Formula; Symmetry; System; Functional; Remark; Result
Y₄S₃O₄; Amm2; F-for-O substitution (site 2 of 3), substituted fraction x = 1/12; DFT-r2SCAN; -; "cell parameter a 8.233 Å; lattice constant b 3.756 Å; lattice constant c 11.99 Å; average nearest-neighbor distance at the 4-coordinate dopant site 2.411 Å; per-atom volume change ΔV/V_0 -0.321 %"
(110) RbBi₂Br₇ surface; P1̄; 12.7 Å thick layer; DFT-r2SCAN; doubtful: it includes the strain energy of another functional's geometry; E_surf 0.19 J/m^2